formula & space group & method & centre of the filled Mo d states [eV] \\
\hline
MoP & P-6m2 & DFT (r2SCAN) & -3.38 \\
MoCrNi2P4 & P-6m2 & DFT (r2SCAN) & -3.50 \\